Calculations on an O vacancy with added F near the interface of Al2SiO5 on GaN(0001) (1.1 Å into the amorphous Al2SiO5 from interface 2, the N face, (000-1), of GaN against Al2SiO5) with HSE (remark: one site in one model; a lower structure may be missing; not checked against measurements) yield a binding energy (positive if bound) relative to interstitial F 2.7 Å into the amorphous Al2SiO5 (Fermi level at the VBM of GaN) of 1.87 eV and a binding energy (positive if bound) relative to interstitial F 2.7 Å into the amorphous Al2SiO5 (Fermi level at mid-gap of GaN) of 1.87 eV.